First-principles data

Compound  Space group  Case  Theory  Remark  ΔHf [eV atom⁻¹]
trigonal Sn3SSe3Te2  P3m1  P3m1 site ordering, fraction of unlike pairs = 0%  LDA  doubtful: it includes the strain energy of another functional's geometry  -0.24
trigonal Ta2SnS2Se4  P3m1  -  r²SCAN+D3(BJ)  -  -0.69
tetragonal Y2Pt2In  P4/mbm  -  SevenNet-0 (machine-learned potential)  -  -1.12
InAlPSb  P21/m  -  PET-OMat-S (machine-learned potential)  -  -0.09
trigonal CdMg2ZnS4  P3m1  -  SevenNet-l3i5 (machine-learned potential)  -  -1.06
tetragonal HfTaGe  I4/mmm  -  r²SCAN  -  -0.63
monoclinic Cu2I4BrCl  Pm  -  LDA  doubtful: it includes the strain energy of another functional's geometry  -0.50
tetragonal Pd2NiSiGe2  P-4m2  -  SCAN  doubtful: it includes the strain energy of another functional's geometry  -0.31